Calculated properties

According to HSE06, tetragonal CrNbO<sub>4</sub> (space group I4<sub>1</sub>md) has a volume of 10.8 Å³ per atom.
According to r2SCAN, ZrZn3 (space group Pm-3m) has a volume of 16.4 Å³ per atom.
According to r2SCAN, ZrWSi (space group P4/nmm) has a volume of 17.2 Å³ per atom.
According to HSE06, cubic GeTe<sub>3</sub>O<sub>8</sub> (space group Ia-3) has a volume of 13.8 Å³ per atom.
At the r2SCAN level, monoclinic KSr<sub>15</sub>MgAl<sub>7</sub>Nb<sub>8</sub>O<sub>46</sub>(O<sub>2</sub>) (space group Cm) shows a volume of 12.0 Å³ per atom.
At the r2SCAN level, rhombohedral LiNdCo<sub>26</sub>Ni<sub>14</sub>InAl<sub>3</sub>B<sub>12</sub> (space group R3m) shows a volume of 10.0 Å³ per atom.
According to r2SCAN+rVV10, AsP14S2 (space group Pc) has a volume of 21.4 Å³ per atom.
At the r2SCAN+rVV10 level, Cs2Ga7Te (space group R-3m) shows a volume of 29.5 Å³ per atom.
At the r2SCANh level, triclinic Zn<sub>16</sub>Sn<sub>8</sub>Si<sub>8</sub>BiP<sub>31</sub> (space group P1) shows a volume of 20.9 Å³ per atom.
At the r2SCAN level, trigonal Mg<sub>3</sub>Ga<sub>6</sub>As<sub>8</sub> (space group P3m1) shows a volume of 22.5 Å³ per atom.
According to r2SCAN, tetragonal Ni<sub>6</sub>OsPt<sub>8</sub>Zn (space group I4/mmm) has a volume of 13.4 Å³ per atom.
According to r2SCAN, tetragonal TiTaS (space group P4/nmm) has a volume of 17.2 Å³ per atom.